Computed values

Formula; Space group; System; Functional; Remark; Formation energy [eV/atom]; measured
rhombohedral C2PbSi; R3m; -; PBE+D3; doubtful: it includes the strain energy of another functional's geometry; 0.87; -
WS2; P63/mmc; sheet, 1 layer; r²SCAN+rVV10; -; -0.90; -
cubic ordered Cd0.25Zn0.75Se; P-43m; -; WC; -; -0.58; -
monoclinic AlGaIn6N8; Cm; -; LDA; -; -0.57; -
orthorhombic Ce2Cu5Ni5; Amm2; -; PBE; -; -0.26; -
beta1-NiZn; P4/mmm; -; SevenNet-0 (machine-learned potential); -; -0.25; -
chalcopyrite silver indium telluride; -; -; PBEsol; -; -0.22; formation enthalpy -123 kJ/mol
Au4ZnCd3; R-3m; -; PET-MAD-S 1.6 (machine-learned potential); doubtful: it relaxed to a cell whose proportions differ from the given one's by over 8%; -0.09; -
orthorhombic ordered Mg0.5Zn0.5O; Cmmm; -; PBE+D3(BJ); -; -2.03; -
orthorhombic Ga2S2Se; Imm2; -; PET-MAD-S 1.6 (machine-learned potential); -; -0.78; -
trigonal Bi2LaLi3; P-3m1; -; PBEsol; -; -0.77; -
monoclinic Al4Ga2S3Se9Tl6; Cm; -; MACE-MPA-0 (machine-learned potential); doubtful: it includes the strain energy of another functional's geometry; -0.36; -
InGaSe2; R3m; sheet, 1 layer; LDA; doubtful: it includes the strain energy of another functional's geometry; -0.45; -
rhombohedral ordered Sn0.375Si0.5Ge0.125; R3; -; SevenNet-0 (machine-learned potential); -; 0.28; -
trigonal PtS2 (platinum disulfide); P-3m1; free-standing 2D crystal, 1 layer; PET-OMat-S+D3(BJ) (machine-learned potential); -; -0.35; -
S3Se3Sn2Ti; -; free-standing 2D crystal; PBEsol; -; -0.60; -
monoclinic MoS4Ta; Pm; -; LDA; doubtful: it includes the strain energy of another functional's geometry; -1.16; -
CoNiAl5; Cm; -; PBEsol; -; -0.21; -
orthorhombic Ag2K4NbS8V; F222; -; MS2; doubtful: it includes the strain energy of another functional's geometry; -1.02; -
rhombohedral ordered AlAs0.25Sb0.75; R3m; -; PBE+D3(BJ); doubtful: it includes the strain energy of another functional's geometry; -0.13; -
monoclinic C2N6Nb4Ta3V; Cm; -; MACE-MPA-0 (machine-learned potential); -; -0.81; -
Ba2YScSe5; Cmc21; -; LDA; doubtful: it includes the strain energy of another functional's geometry; -1.93; -
orthorhombic ordered Ta0.4Nb0.6N; Amm2; -; PET-MAD-S 1.6 (machine-learned potential); -; -1.37; -
Cs4Sn3PbCl12; Im-3m; -; MACE-MPA-0 (machine-learned potential); -; -1.59; -